Calculated properties

Within DFT (PBEsol), a neutral Mg-on-Rh antisite (next to 4 In and 4 Mg) in Mg2Rh3In in Cmmm (54-atom cell) is found to have a DOS within ~0.4 eV of E_F of 0.436 states/eV per atom.
Zn substituting for Cd in MgCdSi2P4 in I-4 (1 in 4) was studied in r2SCAN meta-GGA, where its substitution energy E_sub equals -0.22 eV.